Tl2HgSnI4 (space group C2/m) / r2SCAN+rVV10 / electron density of states mass 0.50 m_e / effective density of conduction states at 300 K 8.9e+18 per cm³ / distance to the next conduction band 1.04 eV / hole mass 0.56 m_e / hole density of states mass 0.88 m_e / effective density of valence states at 300 K 2.1e+19 per cm³
MgNi2-type TaCo2 / r2SCAN meta-GGA / magnetisation 0.99 T / spin polarisation at Fermi level 19 %
CuIrS2 (space group P2/m) / r2SCAN meta-GGA / mean Bader charge (Cu) 0.51 e / mean Bader charge (Ir) 0.56 e / mean Bader charge (S) -0.54 e
TiGeSi (space group Cmcm) / r2SCAN meta-GGA / quadrupole coupling size (Ge) 70.7 MHz / highest NQR line (Ge) 11.7 MHz / field gradient Vzz (Si) -2.78 ×10²¹ V/m² / field gradient's asymmetry (Si) 0.02
GdOsB2 (space group Pnma) / r2SCAN meta-GGA / log moment slope with log volume 0.05 / hydrostatic bulk modulus 209 GPa
Ti4Sn2CN (space group P-3m1) / r2SCAN meta-GGA / field gradient Vzz (Sn) -28.6 ×10²¹ V/m² / field gradient's asymmetry (Sn) 0.00 / field gradient Vzz (C) 0.13 ×10²¹ V/m² / field gradient's asymmetry (C) 0.00 / field gradient Vzz (N) -0.35 ×10²¹ V/m² / field gradient's asymmetry (N) 0.00
C7H4O2SZn (space group C2/c) / r2SCAN+rVV10 / mean electron mass 2.40 m_e
Na2LiGaF6 (space group P2_1/c) / r2SCAN+SOC / valence spin splitting 0.00 meV / valence spin splitting coefficient α 0.00 eV Å / conduction spin splitting 0.00 meV / conduction spin splitting coefficient α 0.00 eV Å
Ni8Sn2Ge (space group Immm) / r2SCAN meta-GGA / energy of formation -0.09 eV/atom
HgAlTeBr (space group P3m1) / r2SCAN+SOC / r2SCAN gap with the coupling 2.50 eV
LaMg4Ir (space group Pmma) / r2SCAN meta-GGA / states at the Fermi level per eV per atom of its element (La 5d) 0.94 / states at the Fermi level per eV per atom of its element (La 4f) 0.093 / states at the Fermi level per eV per atom of its element (Ir 5d) 0.32
Ag3PuBr7 (space group Cm) / r2SCAN+rVV10 shifted to the HSE06 gap / refractive index at 589 nm (at 4° from c) 1.96 / refractive index at 589 nm (along b) 2.17 / refractive index at 589 nm (nearly perpendicular to the bc plane) 2.26